At the r²SCAN level, Zr2CoRu [Fm-3m] shows a net moment of 0.27 μB/atom.

According to r2SCAN+rVV10, Sr3ZnGa [Cmcm] has a resistivity times mean free path along worst axis of 34.9 ×10⁻¹⁶ Ω m².

According to HSE, Cs2PaMo3O12 [R-3m] has a sizes of the largest moments within atomic spheres (Mo) of 0.18 μB.

At the r2SCAN+rVV10 level, Rb4Y3ScS8 [R-3m] shows an electrons per atom (filled shells, Rb 4p) of 6.0, a band centre from the valence band top (filled shells, Rb 4p) of -10.24 eV, an electrons per atom (filled shells, Y 4d) of 1.7, an electrons per atom (filled shells, Sc 3d) of 1.5, an electrons per atom (filled shells, S 3p) of 5.0 and a band centre from the valence band top (filled shells, S 3p) of -1.49 eV.

According to r²SCAN, NaBa2OsO6 [Fm-3m] has a plasma frequency of 1.13 eV, a rms Fermi velocity of 1.51 ×10⁵ m/s, a resistivity times mean free path of 67.9 ×10⁻¹⁶ Ω m² and a spin polarisation of current of 99 %.

According to r²SCAN, Ag5Zn6 [Immm] has a wavelength (dip in reflectance) of 540 nm and a reflectance (dip in reflectance) of 67 %.

At the r²SCAN level, La2MgSi3 [Fmmm] shows an interband ε2 (3 eV) of 14 and an interband ε2 (5 eV) of 7.6.

According to r2SCAN+rVV10, Rb2Ag2GeS4 [C2/c] has a gap slope with pressure of 20.8 meV/GPa, a calculated gap slope with log volume of -0.50 eV and a hydrostatic bulk modulus of 24.1 GPa.

According to r2SCAN+rVV10, Ag4HgCl7 [P-1] has a shear modulus of 9.3 GPa, a Young's modulus of 25.4 GPa, a Poisson ratio of 0.37, a density of 5.33 g/cm³, a hydrostatic bulk modulus of 31.9 GPa and a universal anisotropy index of 0.42.

According to r²SCAN, Ca2Ir2Si2C [C2/m] has a states at the Fermi level per eV per atom of its element (Ca 3d) of 0.41, a states at the Fermi level per eV per atom of its element (Ir 5d) of 0.57, a states at the Fermi level per eV per atom of its element (Si 3p) of 0.43 and a states at the Fermi level per eV per atom of its element (C 2p) of 0.31.

According to r²SCAN, TiTa3B4 [Pmm2] has a nearest neighbours (B–B) of 1.86 Å, a nearest neighbours (Ti–B) of 2.37 Å and a nearest neighbours (Ta–B) of 2.38 Å.

At the r²SCAN level, Fe2PtGe [P4/mmm] shows a states at the Fermi level per eV per atom of its element (Fe 3d) of 0.67, a states at the Fermi level per eV per atom of its element (Pt 5d) of 0.39, a states at the Fermi level per eV per atom of its element (Ge 4s) of 0.049 and a states at the Fermi level per eV per atom of its element (Ge 4p) of 0.35.

At the r²SCAN level, Ba2NiSi3 [Fmmm] shows an absorption of a small sphere in water (400 to 700 nm) of 16 μm²/μm³ and an absorption of a small sphere in water (700 to 1350 nm) of 9.2 μm²/μm³.

At the r²SCAN level, V6NiIr5 [P2/m] shows an energy of formation of -0.50 eV/atom.

At the r2SCAN+rVV10 level, Tl2HgBe2Cl6 [P-1] shows an energy of formation of -1.34 eV/atom.

At the r2SCAN+rVV10 level, K2BeCl4 [P21/m] shows an electrons per atom (filled shells, K 3p) of 6.0, a band centre from the valence band top (filled shells, K 3p) of -11.15 eV, an electrons per atom (filled shells, Cl 3p) of 5.6 and a band centre from the valence band top (filled shells, Cl 3p) of -1.16 eV.

At the r²SCAN level, ZrTi2PdO [I4/mcm] shows a states at the Fermi level of 0.59 per eV per atom.

At the r2SCAN+rVV10 level, Fr2CoCrS4 [Fddd] shows a magnetisation of 0.049 T.

At the r2SCAN+rVV10 level, Ba2CaIr [Immm] shows a mean interband ε2 from 800 to 2500 nm of 19.

According to r2SCAN+rVV10, Sr2CuO2IBr [I4mm] has a hole mass (in the ab plane) of 0.41 m_e.

According to r²SCAN, Y2RuGe2 [C2/m] has a volume of 20.6 Å³/atom.

At the r²SCAN level, ScHf3Fe8 [R3m] shows an electrons per atom (filled shells, Sc 3d) of 2.0, a band centre from the Fermi level (filled shells, Sc 3d) of -1.87 eV, an electrons per atom (filled shells, Hf 5d) of 3.2, a band centre from the Fermi level (filled shells, Hf 5d) of -2.34 eV, an electrons per atom (filled shells, Fe 3d) of 6.8 and a band centre from the Fermi level (filled shells, Fe 3d) of -2.45 eV.

At the r²SCAN level, PtSe [P42/m] shows a mean Bader basin volume (Pt) of 21.0 Å³ and a mean Bader basin volume (Se) of 18.7 Å³.

At the r²SCAN level, MoFe5Pt6 [Immm] shows a mean Bader basin volume (Mo) of 12.7 Å³, a mean Bader basin volume (Fe) of 10.3 Å³ and a mean Bader basin volume (Pt) of 17.6 Å³.